Computed values

We ran PBEsol on the (11-20) surface of La2NiCuO6 (R-3) (10.9 Å film) and found that its vacuum work function is 5.74 eV. When the (101) face of tetragonal CuAl2Se4 (I-42m) (4.8 Å film) is calculated with PET-OMat-S (machine-learned potential), the surface energy per unit area is 0.39 J/m2.